First-principles data

## BiSb7S12 in Pm
PBEsol+D3(BJ) results
remark: doubtful: it includes the strain energy of another functional's geometry
mixing enthalpy with respect to Pnma Sb2S3 and Pnma Bi2S3: 1.016 meV atom⁻¹